First-principles data

[TASK on r2SCAN geometries] I-doped β-Ga₂O₃ (C2/m, 2.78% of O sites substituted, 1.6×10²¹ cm⁻³), periodic array of neutral dopants, site beside 3 Ga (1 of them tetrahedral), at the undoped r2SCAN lattice, no spin-orbit coupling (remark: not checked against measurements; forms that distort the whole host were lower): Fermi energy measured from the bottom of the conduction band for rigid filling of the undoped host bands with as many electrons = 1.279 eV, g(EF) of the undoped host in the rigid-band model at equal electron concentration = 2.4e+21 per eV per cm³
[rev-vdW-DF2] TiCp adsorbed on Si/Ti-terminated C54-TiSi2(131) (axes a < b < c) (remark: this method missed its lab check): formation energy relative to Ti(s), CH₄(g) and H₂(g) = 3.44 eV
[r2SCAN] a-InGaZnO₄ obtained at a quenching rate of 3 K ps⁻¹, O atom (bonded to 2 In and 2 Ga; 2.61 Å from the defect) at an O vacancy (charge 0; the missing O was bonded to 1 In and 2 Ga; nearest metals Ga at 1.7 Å, In at 1.9 Å, Ga at 2.4 Å, In at 3.3 Å and Ga at 3.4 Å) (remark: not checked against measurements; a learned potential made the glass; with the core hole its sign may differ): initial-state O 1s binding energy relative to the average for oxygen in the defect-free film = 0.78 eV, initial-state ΔBE(O 1s) vs. the same atom without the defect = 0.36 eV
[r2SCAN] Sc solute at the Rh Σ5(210)[001] STGB (fcc), sitting substitutionally on Rh positions, solute excess counted as 3.1 solute atoms per nm²: min. Sc-Rh interatomic distance, d_min = 2.83 Å, Bader charge of the Sc solute = 1.64 e, segregation-induced normal expansion of the grain boundary, relative to the undecorated boundary = 0.13 Å
[transition-state theory with Eckart tunneling on PBE0-D3(BJ)//ωB97X-D3(BJ)] gas-phase reaction MoCl5 + SiH(OSiH3)3 → Mo(Si(OSiH3)3)Cl4 + HCl, second reactant: a molecular model of a hydride; surface modeled: silica (remark: not checked against measurements; another of the model's groups binds in the highest saddle, which may lie too low): log10 of the high-pressure-limit rate constant (cm³ molecule⁻¹ s⁻¹) at 100 °C = -24.3, log10 of the high-pressure-limit rate constant (cm³ molecule⁻¹ s⁻¹) at 200 °C = -22.6, log10 of the high-pressure-limit rate constant (cm³ molecule⁻¹ s⁻¹) at 300 °C = -21.4, log10 of the high-pressure-limit rate constant (cm³ molecule⁻¹ s⁻¹) at 400 °C = -20.5
[transition-state theory on ωB97M-V//r2SCAN+rVV10] (2×1)-reconstructed Si₀.₅Ge₀.₅(100) with each dimer atom capped by one H, reaction Si-H* + GeH4 → Si-GeH3* + H2, lateral cell area 1.22 nm², under 10 Pa of gas (remark: r2SCAN+rVV10 missed its lab check on sticking probabilities; one random arrangement of the alloy; other bonds change too; with estimated vibrations): log10 of the site-normalised net rate (s⁻¹) at 150 °C, parallel reactions not considered = -26.6, log10 of the site-normalised net rate (s⁻¹) at 250 °C, parallel reactions not considered = -21.1, log10 of the site-normalised net rate (s⁻¹) at 350 °C, parallel reactions not considered = -17.3, log10 of the site-normalised net rate (s⁻¹) at 450 °C, parallel reactions not considered = -14.5
[HSE06 on r2SCAN geometries] non-crystalline In–Ga–Zn oxide with [In]:[Ga]:[Zn] = 1:1:4, O atom (bonded to 1 Ga and 3 Zn; 3.05 Å from the defect) at an O vacancy holding one H (charge +1; as H on metal; the missing O was bonded to 4 Zn; nearest metals Zn at 1.9 Å, Zn at 2.1 Å, Zn at 2.4 Å, Zn at 2.8 Å and Zn at 2.9 Å) (remark: such values missed their lab check; a learned potential made the glass): ¹⁷O C_Q = 3.09 MHz
[PBEsol ΔSCF on r2SCAN+rVV10 geometries] pristine (010) facet of β-phase Ga₂O₃, surface Ga atom (bonded to 3 O, and to N of the adsorbate; 0.1 Å below the adsorbate-free surface's top heavy atom) beside the adsorbed product of the step SiMe3(NMe2) → SiMe3* + NMe2*, surface coverage 0.73 nm⁻² (remark: its lab check passed, but had no case like this; the surface is metastable, as it has a lower form; its calibration, in a metal, may not carry over; the product may have lower forms): Ga 2p3/2 BE (vs. E_vac of the adsorbate-free surface, one-point calibration to experiment) = 1122.69 eV
[r2SCAN+rVV10] bare W(110) slab, reaction Hf(OiPr)4 → C12H27HfO4* + H* (by C-H scission; Hf(OiPr)4 = tetraisopropoxohafnium) at a full inhibitor layer of acetylacetone (enol) (bound by Hacac → C5H7O2* + ½ H2; 2.7 per nm²), 1.48 nm² surface unit cell: QTAIM charge of the reacting W atom at the transition state = 0.38 e, QTAIM charge of the reacting C atom at the transition state = -0.26 e, QTAIM charge of the reacting H atom at the transition state = -0.22 e
[HSE06 on r2SCAN geometries] non-crystalline In–Ga–Zn oxide with [In]:[Ga]:[Zn] = 2:1:2, O atom (bonded to 1 In and 3 Zn; 3.83 Å from the defect) at interstitial H (charge -1; as H on metal; nearest metals In at 1.8 Å, Zn at 1.8 Å, In at 3.0 Å, Zn at 3.1 Å and Zn at 3.2 Å) (remark: such values missed their lab check; a learned potential made the glass; usually not the lowest form at this charge; the sign means little, as η is near 1): ¹⁷O C_Q = -3.50 MHz
[r2SCAN with HSE06 band edges] diamond cubic elemental silicon (Fd3̄m, cubic), point defect Be_Si (remark: a further charge may be stable): maximum stable charge state = 0.00 e, lower limit of the stable charge states = -2 e
[RPBE-D3(0) on r2SCAN+rVV10 geometries] atomic neon (one atom) on freestanding 1L 1H-WS₂ with one vacancy in the top S sublayer, permeation TS: total spin moment Ms = 0.00 μB
[TASK on r2SCAN geometries] crystalline GaAs (F-43m) containing 6.25 Te_As impurities per hundred As sites (1.4×10²¹ cm⁻³), neutral dopants in a periodic supercell, undoped r2SCAN lattice parameters, without SOC (remark: not checked against measurements): ratio of doped to pristine band group velocity at the Fermi level, with supercell folding corrected for = 1, band-unfolding weight on the Fermi surface = 98 %, site-projected band weight on Te (Fermi surface) = 3.8 %, Fermi-surface band character from the original atom on the dopant site, before substitution = 2.4 %
[DD-r2SCAN] cubic boron monoarsenide, point defect As_B, most stable geometry for each charge state (remark: not checked against measurements): diagonal component of the isotropic elastic dipole tensor, P11 = P22 = P33 (charge state +2, EF at VBM, positive for lattice expansion) = 15.6 eV
[PBEsol ΔSCF on HSE06 geometries] amorphous Al₂O₃ on an amorphous InGaZnO₄ substrate, O atom (bonded to 1 H at 0.99 Å, 1 Ga at 1.88 Å and 1 In at 2.23 Å; bonded to the added H; 3.8 Å into the amorphous InGaZnO4 from the interface) at interstitial H (charge +1; 4.7 Å into the amorphous InGaZnO4 from the interface) in a stack (remark: atoms' shifts narrowly missed their lab check; one small model of the interface; includes a wider rearrangement of the stack): final-state component of the O 1s CLS vs. the same atom in the defect-free cell = 0.67 eV
[HSE06 on r2SCAN geometries] non-crystalline In–Ga–Zn oxide with [In]:[Ga]:[Zn] = 2:1:1, O atom (bonded to 1 In, 1 Ga and 1 Zn at 1.80 to 2.10 Å), pristine structure from quench run 1 (remark: such values missed their lab check; a learned potential made the glass): ¹⁷O C_Q = 4.61 MHz